Calculated properties

SrRhCd<sub>2</sub> (Cmcm) | Meep, on r2SCAN | wire grid's extinction ratio at 365 nm 17.2 dB | wire grid's transmittance at 365 nm 62 %
Th<sub>2</sub>Tl<sub>3</sub> (P4/m) | Meep, on r2SCAN | wire grid's extinction ratio at 365 nm 24.3 dB | wire grid's transmittance at 365 nm 66 %